Calculated properties

According to r2SCAN meta-GGA, Ca1 Cu2 Se4 Si1 [I4̄2m, no. 121] has a theoretical density of 4.596 g cm⁻³, a mean nearest-neighbour (NN) spacing of 2.397 angstrom, an a-axis length of 6.155 angstrom, a c lattice constant of 9.750 angstrom and a mean bond length between the Se site and its 3 nearest neighbours of 2.395 angstrom. At the PBEsol+DMFT level, 1T-vanadium disulfide shows a largest persistent d-electron local moment in the paramagnet of 0.451 μB, a largest instantaneous d-shell moment m_inst of 1.837 μB and a ratio of the quasiparticle effective mass to the band mass of 1.445.